Simulation summary

| Crystal | Case | Theory | Remark | Solute segregation energy to the energetically preferred site from a substitutional site in bulk RuAl (negative if bound) [eV] |
|---|---|---|---|---|
| Cl substituting for Al at the Σ3 (111)[1-10] symmetric tilt grain boundary in CsCl-type RuAl | one solute atom per 0.62 nm² | DFT-PBEsol | not checked against measurements | -0.96 |